Q: What does rev-vdW-DF2 give for the reaction Rh(C2H4)2(Cp)* + O* → Rh(cyclo[CCHCHCHCH])(C2H4)2* + OH* on Rh(211) precovered with 7.9 O per nm² (lateral cell area: 1.78 nm²) (remark: this method missed its lab check on clean surfaces' barriers; the layer rearranges into a higher form than its reference, and a lower one may exist; an adsorbate's ring lies on the surface, and has nearly left its metal; an adsorbed state may be short-lived)?
A: The E_a relative to separately adsorbed reactants is 1.24 eV.

Q: What does rev-vdW-DF2 give for the reaction SiH4* + Cl* → SiH3* + HCl* on Si-terminated Mo3Si(110) precovered with 8.9 Cl per nm² (1.35 nm² cell) (remark: this method missed its lab check on clean surfaces' barriers; the layer rearranges into a higher form than its reference, and a lower one may exist)?
A: The E_a relative to separately adsorbed reactants is 2.03 eV and the E_a of the reverse step, with the products adsorbed apart as the reference is 1.58 eV.

Q: What does rev-vdW-DF2 give for the reaction SiI* + H* → HI* + Si* on Si/Ti-terminated Ti5Si3(0001) (remark: this method missed its lab check; the program warned about an electronic state; a much lower path may exist; the path's real top is probably higher; only an estimate, as no saddle converged)?
A: The E_a relative to separately adsorbed reactants is 2.66 eV.

Task: estimate the r²SCAN+rVV10//rev-vdW-DF2 result for the reaction Ir(EtCp)(CO)2* + O* → Ir(EtCp)(CO)* + CO2* on Ir(111) precovered with 7.4 O per nm² (lateral cell area: 1.61 nm²) (remark: the same calculation in rev-vdW-DF2 missed its lab check on clean surfaces' barriers).
Answer: E_a relative to separately adsorbed reactants 1.87 eV

Task: estimate the RPBE//rev-vdW-DF2 result for the reaction ScCp2Cl* + SiH3* → ScCp2* + SiH3Cl* on Sc/Si-terminated ScSi(010) (axes c < a < b).
Answer: E_a relative to separately adsorbed reactants 1.64 eV

Q: What does RPBE//rev-vdW-DF2 give for the reaction Hf(MeCp)2* + H* → Hf(MeCp)* + MeCpH* on Hf/N-terminated HfN(100) (MeCpH: 1-methylcyclopentadiene) (remark: only an estimate, as no saddle converged)?
A: The E_a relative to separately adsorbed reactants is 1.36 eV.

Task: estimate the rev-vdW-DF2 result for the reaction Ta(N(CH3)2)5* + H* → Ta(N(CH3)2)4* + HN(CH3)2* on N-terminated ε-TaN(10-11) (remark: this method missed its lab check; the barrier may be far too high, as the path may not begin at the reactant's lowest pose; only an estimate, as no saddle converged).
Answer: E_a relative to separately adsorbed reactants 1.78 eV

Task: estimate the optB88-vdW//rev-vdW-DF2 result for the reaction MoO2Cl2* + SiCl3* → MoO2Cl* + SiCl4* on the Si-terminated Mo5Si3(110) surface (remark: the same calculation in rev-vdW-DF2 missed its lab check).
Answer: E_a relative to separately adsorbed reactants 1.04 eV

Task: estimate the r²SCAN+rVV10//rev-vdW-DF2 result for the reaction WOCl4* + H* → WOCl3* + HCl* on Si-terminated tetragonal WSi2(112) precovered with 7.2 H per nm² (lateral cell area: 1.24 nm²) (remark: the same calculation in rev-vdW-DF2 missed its lab check on clean surfaces' barriers; the layer rearranges into a higher form than its reference, and a lower one may exist; the barrier may be too high, as the path starts above the reactants' lowest state; the barrier may be too low, as DFT didn't follow the whole path; DFT didn't follow the whole path; further bonds break past the saddle).
Answer: E_a relative to separately adsorbed reactants 2.21 eV

Q: What does optB88-vdW//rev-vdW-DF2 give for the surface step MoF6* + Zn* → MoF5* + ZnF* on an Mo(110) slab carrying 14.3 preadsorbed Zn atoms per nm² (lateral cell area: 1.12 nm²) (remark: the same calculation in rev-vdW-DF2 missed its lab check on clean surfaces' barriers; the barrier may be too low, as DFT didn't follow the whole path; DFT didn't follow the whole path)?
A: The E_a relative to separately adsorbed reactants is 0.35 eV.

Q: What does rev-vdW-DF2 give for the reaction Ni(iPr-amd)* + H* → Ni* + HiPr-amd* on Al-terminated NiAl(100) (HiPr-amd: N,N'-diisopropylacetamidine, iPr-amd: N,N'-diisopropylacetamidinate) (remark: this method missed its lab check)?
A: The E_a relative to separately adsorbed reactants is 1.39 eV.

Task: estimate the optB88-vdW//rev-vdW-DF2 result for the reaction AlH(CH3)2Cl* + TiCl3* → Ti(CH3)Cl3* + AlH(CH3)Cl* on Al-terminated Al3Ti(110) (remark: the same calculation in rev-vdW-DF2 missed its lab check; a lower path, on which other bonds change too, may exist).
Answer: E_a relative to separately adsorbed reactants 0.81 eV

Q: What does RPBE//rev-vdW-DF2 give for the reaction Al(CH3)2* + RuCl2(CO)3* → Al(CH3)2Cl* + RuCl(CO)3* on Al/Ru-terminated RuAl(110) (remark: the saddle is only one stage's, and another may be higher; the barrier may be too low, as DFT didn't follow the whole path; the barrier may be far too high, as the path may not begin at the reactant's lowest pose; DFT didn't follow the whole path)?
A: The E_a relative to separately adsorbed reactants is 2.49 eV.

Task: estimate the RPBE//rev-vdW-DF2 result for the reaction NiCl2* + Si* → NiCl* + SiCl* on Ni-terminated δ-Ni2Si(100) (axes b < a < c) precovered with 13.4 Si per nm² (lateral cell area: 1.05 nm²) (remark: the surface itself rearranges; it may split as it lands; the barrier may be too low, as DFT didn't follow the whole path).
Answer: E_a relative to separately adsorbed reactants 0.35 eV

Q: What does rev-vdW-DF2 give for the reaction MoO2Br2* + SiI3* → MoO2Br* + SiBrI3* on Si-terminated hexagonal MoSi2(10-11) (remark: this method missed its lab check; the surface itself rearranges; an adsorbate has partly split; close to its periodic image, so may depend on the cell's size; further bonds break past the saddle)?
A: The E_a relative to separately adsorbed reactants is 1.28 eV.

Task: estimate the optB88-vdW//rev-vdW-DF2 result for Me-amd_ads + O_ads → CH3NC(CH3)NCH2_ads + OH_ads on Cu(111) (Me-amd: N,N'-dimethylacetamidinate) (remark: the same calculation in rev-vdW-DF2 missed its lab check).
Answer: E_a relative to separately adsorbed reactants 0.91 eV